Computed values

- a-InGaZnO4 cooled at a rate of 270 × 10¹² K/s, O atom (bonded to 2 In and 1 Zn; 3.16 Å from the defect) at an O vacancy (charge 0; the missing O was bonded to 2 In and 1 Ga; nearest metals In at 1.7 Å, In at 2.1 Å, Ga at 2.4 Å, Ga at 3.1 Å and Ga at 3.4 Å): HSE06 on r2SCAN geometries (remark: such values missed their lab check; a learned potential made the glass; the structure isn't a minimum in HSE06) ¹⁷O quadrupole coupling C_Q (eQV_zz/h) 5.83 MHz